At the r2SCAN+rVV10+SOC level, Zn2MoWS8 [P2] shows a mixing energy relative to ZnMoS4 and ZnWS4 in the P2/c structure of -0.111 meV/atom.